First-principles data

Within rVV10, TaWS$_{4}$ (#187) is found to have a density of states within about 0.2 eV of the Fermi level of 0.416 states/eV per atom, a shear modulus (Hill average) of 33.81 GPa, a Young's modulus (Hill average) of 85.12 GPa and a Poisson's ratio (Hill average) of 0.259. TaRhNi4 (F-43m) was studied in DFT-r2SCAN, where its lattice constant a equals 6.587 Å, its density equals 12.05 g/cm³, its mean distance to the nearest neighbour equals 2.455 Å, its shortest distance from Rh to its first shell of neighbours equals 2.730 Å and its longest distance from Rh to its first shell of neighbours equals 2.852 Å. Pt3TeS4Se (R3) was studied in rVV10, where its bulk modulus equals 52 GPa. Within r2SCAN-L, LaZnSi (#187) is found to have a volume of 22.4 Å³/atom. Within DFT-PBEsol, GaAlB$_{2}$N$_{4}$ (#160) (+0.5% biaxial strain in the (0001) plane) is found to have an energy relative to the unstrained cell of 0.653 meV/atom and a mean in-plane stress, positive in tension of 2.730 GPa. SrFeCoSi$_{2}$ (#119) was studied in DFT-HSE06, where its elastic constant C33 equals 85.51 GPa, its elastic constant C44 equals 65.45 GPa, its Poisson's ratio (Hill average) equals 0.146, its longitudinal speed of sound in a polycrystal equals 5.899 km/s, its transverse speed of sound in a polycrystal equals 3.799 km/s and its elastic Debye temperature equals 485.8 K. In$_{2}$GaN$_{3}$ (#164) (-2% biaxial strain in the (0001) plane) was studied in DFT-PBEsol, where its lowest optical phonon at the zone centre (negative if imaginary) equals 111.7 cm⁻¹, its mean lattice thermal conductivity at 300 K equals 6.704 W/(m K), its lattice thermal conductivity across the c axis at 300 K equals 6.404 W/(m K), its lattice thermal conductivity along the c axis at 300 K equals 7.305 W/(m K) and its mean lattice thermal conductivity at 300 K with a single isotope of each element equals 6.715 W/(m K). Within SG4, Ca$_{2}$Au$_{3}$Si (#166) is found to have a density of states within about 0.2 eV of the Fermi level of 0.372 states/eV per atom.